Simulation summary

- zinc-blende GeSi (F-43m), Nb on Si's site, ordered model, charge -1, 2 unpaired electrons, no free-carrier scattering, 1e20 defects/cm³: PBEsol (partly with r²SCAN force constants) + T-matrix and Boltzmann transport (remark: the same calculation in r2SCAN missed its lab check on dopants that give free carriers; leaves out scattering by the defect's spin or reorientation; from a small supercell, whose images affect the defect strongly; the real, disordered material conducts heat much less well) mean phonon-defect scattering rate from the force-constant change alone (0.5 THz) 0.055 ns⁻¹, mean phonon-defect scattering rate from the force-constant change alone (1 THz) 1.0 ns⁻¹, mean phonon-defect scattering rate from the force-constant change alone (1.5 THz) 8.6 ns⁻¹, mean phonon-defect scattering rate from the force-constant change alone (2 THz) 180 ns⁻¹, mean phonon-defect scattering rate from the force-constant change alone (3 THz) 97 ns⁻¹, mean phonon-defect scattering rate from the force-constant change alone (4 THz) 81 ns⁻¹
- H-terminated Si(111) (one H per surface Si atom), etch step (*Si)GeHF2 + HF(g) → *SiH + GeHF3(g) (HF breaking the last Ge-Si back bond), A_cell = 1.15 nm²: HSE06-D3(BJ)//r²SCAN+rVV10 (remark: not checked against measurements) adsorption energy before reaction (negative if bound) -0.33 eV, reaction energy (from the separated reactants to the separated products) 0.12 eV, reaction energy (from the separated reactants to the adsorbed products, before desorption) -0.08 eV, desorption energy of the gaseous product 0.20 eV
- Al(CH3)2Cp adsorbed on Al-terminated RuAl(100): RPBE//rev-vdW-DF2 (remark: the same calculation in rev-vdW-DF2 missed its lab check) formation energy (against Al(CH3)2Cp(g)) -0.22 eV, formation energy (against Al(s), CH4(g) and H2(g)) 7.60 eV
- a 6-atom W cluster on bare α-Al2O3(0001), unreacted with the surface: GGA-PBEsol (remark: the same calculation in r2SCAN+rVV10 missed its lab check; the flat form isn't level) energy of the heaped or upright form less the flat-lying form -0.66 eV
- clean monoclinic HfO₂(-111), ordered monolayer of the phosphonic acid C12H11O3P (R-PO(OH)2 → RPO3H* + H*, R = biphenyl-4-yl, H* on a surface anion), Γ = 4.58 molecules nm⁻², 2/cell: rev-vdW-DF2 (remark: a proton has passed between the heads, so the equation gives their average form) mean number of bonds to the surface 1.5 per molecule, mean bond length from the molecule's O to the surface's Hf 2.20 Å
- non-crystalline In–Ga–Zn oxide with [In]:[Ga]:[Zn] = 1:3:2, Zn atom (bonded to 4 O and 1 H; to 4 O without the defect; 1.84 Å from the defect) at an O vacancy holding one H (charge +1; as H on metal; the missing O was bonded to 2 Ga and 1 Zn; nearest metals Ga at 1.7 Å, Zn at 1.9 Å, Ga at 2.1 Å, Ga at 2.9 Å and In at 3.5 Å): r²SCAN (remark: such values missed their lab check; a learned potential made the glass) quadrupole coupling C_Q of ⁶⁷Zn 15.5 MHz, field-gradient asymmetry η 0.58
- pristine Cu(111), surface Cu atom (bonded to 9 Cu, and to C of the adsorbate; 0.2 Å above the adsorbate-free surface's top heavy atom; one of 2 alike) beside the adsorbed product of the step Mo(CO)6 → Mo(CO)5* + CO*, adsorbed at an areal density of 1.14/nm²: RPBE ΔSCF on r²SCAN+rVV10 geometries (remark: its lab check passed, but had no case like this; the product may have lower forms) core-level Cu 2p3/2 binding energy (from the Fermi level, calibrated to one measured line) 932.64 eV, core-level Cu 2p3/2 binding-energy shift (relative to the substrate's own line) -0.17 eV
- gas-phase dissociation SnH2(OMe2) → SnH2 + Me2O: CCSD(T)//ωB97X-D3(BJ) (remark: not checked against measurements) bond dissociation energy at 0 K 0.66 eV
- reaction Ru(dmbd)(CO)3* + O* → Ru(CH3C(CH)C(CH2)CH3)(CO)3* + OH* on Ru(0001) precovered with 7.5 O per nm², 1.59 nm² cell, dmbd: 2,3-dimethylbutadiene: RPBE//rev-vdW-DF2 (remark: an adsorbed state may be short-lived) activation barrier from the separately adsorbed reactants 1.16 eV
- reaction WF₆(gas) + 5 SiH₃N(CH₃)₂(gas) ⟶ WSi₂(solid) + 5 HN(CH₃)₂(gas) + 3 SiF₂(gas) + 5 H₂(gas): optB88-vdW//rev-vdW-DF2 (remark: this method missed its lab check, putting depositions too far uphill) electronic reaction energy 0.23 eV, reaction free energy with each gas at 1 bar (200 °C) -4.09 eV, reaction free energy with each gas at 1 bar (300 °C) -4.99 eV, reaction free energy with each gas at 1 bar (400 °C) -5.87 eV
- non-crystalline In–Ga–Zn oxide with [In]:[Ga]:[Zn] = 5:1:6, 6 Ga atoms, melt-quench model no. 1, without defects: r²SCAN (remark: not checked against measurements; a learned potential made the glass) mean initial-state Ga 1s binding-energy shift (of the 5 bonded to 4 O, relative to the mean of all) -0.01 eV
- gas-phase dissociative electron attachment e⁻ + Rh(hfac)(CO) → Rh(CO)⁻ + hfac, hfac: hexafluoroacetylacetonato: B2GP-PLYP-D3(BJ)//ωB97X-D3(BJ) (remark: not checked against measurements) thermochemical threshold energy at 0 K 2.19 eV
- the reaction MoOCl3* → MoOCl2* + Cl* on Si-terminated Mo3Si(110): rev-vdW-DF2 (remark: this method puts whole depositions too far uphill) reaction energy (each species adsorbed separately) -0.19 eV
- the gas-phase dissociation GaCl2(OSiH3) → GaCl(OSiH3) + Cl: CCSD(T)//ωB97X-D3(BJ) (remark: not checked against measurements) bond dissociation energy at 0 K 4.22 eV
- a-SiO₂ (4.1 OH/nm²), 1-octanethiol adsorbed, in-plane cell area 2.90 nm²: r²SCAN+rVV10 (remark: one patch of a glass that a learned potential made; the slab has a lower form) change in the cell's dipole moment on adsorption (positive if its positive end points outward) -0.16 e Å, zero-point correction to the adsorption energy 0.03 eV, harmonic entropy of adsorption (250 °C, 1 bar) -198 J/(mol K)
- amorphous InGaZnO₄ quenched at 270 K/ps, In atom (bonded to 5 O; to 6 O without the defect; 3.82 Å from the defect) at interstitial H (charge -1; as a hydroxyl; nearest metals Ga at 2.5 Å, In at 2.7 Å, Zn at 3.0 Å, In at 3.4 Å and In at 3.5 Å): r²SCAN (remark: such values missed their lab check, which had only other elements; a learned potential made the glass; it may ionize in a larger cell; metals trap two of the electrons, and in HSE06 such forms are almost never as stable as charge +1) quadrupole coupling C_Q of ¹¹⁵In 202 MHz, field-gradient asymmetry η 0.72
- amorphous indium gallium oxide with an atomic In:Ga ratio of 1:5, Ga atom (bonded to 4 O; to 5 O without the defect; 2.30 Å from the defect) at an O vacancy holding one H (charge +1; as H on metal; the missing O was bonded to 3 Ga; nearest metals Ga at 1.9 Å, Ga at 2.1 Å, Ga at 2.3 Å, In at 3.0 Å and Ga at 3.4 Å): r²SCAN (remark: such values missed their lab check; a learned potential made the glass) quadrupole coupling C_Q of ⁷¹Ga 22.9 MHz, field-gradient asymmetry η 0.27
- gaseous W(NH2)⁻, quintet, anion of: amidotungsten: ωB97X-D3(BJ) W-N distance 2.014 Å
- H-covered 4H-SiC(000-1) surface with steps one bilayer high, reaction CH4(g) + H* → CH3* + H2(g) (exchange with a surface group; the two bonds swap partners) at a surface Si atom at a step's edge, in-plane supercell area 2.62 nm²: ωB97M-V//r²SCAN+rVV10 (remark: not checked against measurements) adsorption energy before reaction (negative if bound) -0.18 eV, reaction energy (from the separated reactants to the separated products) 0.35 eV, reaction energy (from the separated reactants to the adsorbed products, before desorption) 0.30 eV, desorption energy of the gaseous product 0.06 eV
- the gas-phase dissociation HfF4(OH2)⁻ (in loosely held pieces) → HfF3(OH2) + F⁻: ωB97M-V//ωB97X-D3(BJ) (remark: not checked against measurements) dissociation energy at 0 K 3.75 eV
- sinoite (disilicon dinitride oxide), nitrogen–silicon divacancy, charge +1, spin 1, about C1 symmetry, nucleus: N with 2 Si at 1.72 Å, with the most spin: r²SCAN on HSE06 geometries (remark: in a test radical the isotropic part was over 25% off the all-electron value) isotropic ¹⁴N hyperfine coupling a 24.7 MHz, axial ¹⁴N hyperfine coupling b (A∥ = a + 2b) 19.5 MHz
- SiH₃ on Si-terminated TiSi(210) (b < c < a setting): rev-vdW-DF2 (remark: this method missed its lab check) formation energy (against SiH4(g) and H2(g)) -0.96 eV
- CH3C(CH2)N adsorbed on Mo(110): r²SCAN+rVV10//rev-vdW-DF2 (remark: the same calculation in rev-vdW-DF2 missed its lab check) formation energy (against CH4(g), NH3(g) and H2(g)) 0.96 eV
- Mg-substituted polar orthorhombic Hf₀.₅Zr₀.₅O₂ with Mg on 3.12% of cation sites and 1.56% of the O sites vacant to compensate it, film orientation (001), +2% biaxial strain, Zr₁₆Hf₁₅MgO₆₃ simulation cell, one quasi-random structure: r²SCAN+rVV10 density 7.782 g/cm³, effective polar phonon frequency 285 cm-1